{"compound": "La2OSeF2", "space_group": "R-3m", "system": "at 4 GPa", "method": "PBEsol", "atomic volume [Å^3/atom]": 17.3}